Simulation summary

Within DFT-r2SCAN, alpha-Y is found to have an incompressibility of 42 GPa. In experiments on Y (P63/mmc), the bulk modulus is 41.6 GPa (hexagonal, single crystal, 75 K, Reuss value from single-crystal elastic constants).